Simulation summary

L12 TiIr3 [Pm-3m], at 2 gigapascals by BEEF-vdW → C44 231.7 GPa, Poisson's ratio (Voigt–Reuss–Hill average) 0.254, longitudinal wave velocity of the polycrystalline aggregate 5.411 km/s, transverse wave speed cT in a polycrystalline solid 3.107 km/s, θD from the mean sound velocity 421.0 K
K3RbCl8F4 [I4/mmm] by DFT-HSE06 → a-axis lattice constant 7.680 Å, c 14.08 Å, crystallographic density Dx 2.249 g/cm3, average nearest-neighbor distance ⟨dNN⟩ 2.312 Å
NbCoGe [Pnma] by vdW-DF2 → density of states N(E) averaged over approximately EF ± 0.4 eV 0.621 states/eV per atom
Li3AsS3Te [R3m] by DFT-PBEsol → enthalpy of formation -0.69 eV per atom
MnN [I4/mmm], -2% biaxial strain in the (100) plane by DFT-HSE06 → density of states N(E) averaged over approximately EF ± 0.4 eV 0.211 states/eV per atom, largest single-site spin moment (m_max) 3.483 μB; vs experiment: unstrained MnN (θ, tetragonally distorted rocksalt, I4/mmm): ordered moment 3.3 μB (for Mn, 298 K, neutron powder diffraction)
Y3Pd2Al [P4/mmm] by HISS → computed energy band gap 0.00 eV
Sb3AsS3 [P21/m] by PET-MAD-S 1.6 (machine-learned potential) → shear modulus (VRH average) 11.88 GPa, Young's modulus E in the Hill approximation 29.48 GPa, Poisson's ratio (Voigt–Reuss–Hill average) 0.241, longitudinal wave velocity of the polycrystalline aggregate 2.729 km/s, transverse wave speed cT in a polycrystalline solid 1.594 km/s, θD from the mean sound velocity 175.0 K
CoPt2Pd2 [I4/mmm] by SevenNet-l3i5 (machine-learned potential) → bulk modulus B 211 GPa